compound & space group & system & theory & remark & calculated bandgap energy [eV] \\
\hline
AlBr2 & C2/m & - & HSE06+D3 & - & 3.68 \\
MnAu4 & C2/m & - & HSE06 hybrid DFT & not the ground state & 0.00 \\
MgSe2Zn & R3m & - & RS-DDH & - & 2.88 \\
Pb2S2SnTe & P-3m1 & at 2 GPa & CAM-B3LYP & - & 2.64 \\